According to SG4, Y6CuSe3S2 (C2/m, monoclinic) has a density of states within about 0.4 eV of the Fermi level of 0.428 states/eV per atom.

At the SG4 level, Sc6As2SeS (Pm, monoclinic) shows a density of states within about 0.4 eV of the Fermi level of 0.720 states/eV per atom and an energy of mixing from Sc3AsSe and Sc3AsS in the P21/m structure of 4.693 meV/atom.

According to SCAN+rVV10, the neutral Zr vacancy (V_{Zr}) in HfZr4TiSi4 (P4/m, tetragonal) (cell size N_atoms = 30) has a density of states within about 0.4 eV of the Fermi level of 0.738 states/eV per atom.

According to r2SCAN meta-GGA, a substitutional Zr impurity at the Ti site (Zr_{Ti}) (13-fold site) in Ti4MnCu (P4/mmm, tetragonal) (1/16 substitution) has a density of states within about 0.4 eV of the Fermi level of 1.229 states/eV per atom.

At the HSE06 hybrid DFT level, the neutral O vacancy (V_{O}) in Rb3PtO4 (I4/mmm, tetragonal) (cell size N_atoms = 32) (remark: doubtful: the run may have ended in a false, metastable or unconverged electronic or spin state) shows a density of states within about 0.4 eV of the Fermi level of 0.477 states/eV per atom.

According to HSE06 hybrid DFT, a substitutional Pb impurity at the vanadium site (Pb_{V}) in B2 VRu (Pm-3m, cubic) (1/16 substitution) has a density of states within about 0.4 eV of the Fermi level of 0.872 states/eV per atom.

At the HLE17 level, C15 TiCr2 shows a density of states within about 0.4 eV of the Fermi level of 0.959 states/eV per atom.

According to TASK, the neutral Te vacancy (V_{Te}) (next to 1 Au and 3 Ni) in AuNi5Te8 (I-4m2, tetragonal) (cell size N_atoms = 28) has a density of states within about 0.4 eV of the Fermi level of 0.557 states/eV per atom.

According to r2SCAN meta-GGA, a substitutional Hg impurity at the Zn site (Hg_{Zn}) in Ti2ZnN (P63/mmc, hexagonal) (25% Hg doping) has a density of states within about 0.4 eV of the Fermi level of 0.489 states/eV per atom.

At the HSE06 hybrid DFT level, AgCu4 (C2/m, monoclinic) shows a density of states within about 0.4 eV of the Fermi level of 0.210 states/eV per atom.

At the DFT (PBEsol) level, Hf4MoGe3 (I4/mcm, tetragonal) shows a density of states within about 0.4 eV of the Fermi level of 0.542 states/eV per atom, a shear modulus (Hill average) of 74.36 GPa, a Young's modulus (Hill average) of 193.3 GPa, an elastic constant C11 of 300.6 GPa, an elastic constant C12 of 118.7 GPa and an elastic constant C13 of 82.69 GPa.

At the DFT (PBEsol) level, the neutral Ni vacancy (V_{Ni}) (site 3 of 4) in Mn2Ni9Sb (P4/mmm, tetragonal) (cell size N_atoms = 48) shows a density of states within about 0.4 eV of the Fermi level of 1.029 states/eV per atom, a spin polarisation near the Fermi level of 10.29 %, a net spin moment of the cell of 37.2 μB and a largest spin moment on one atom of 3.192 μB.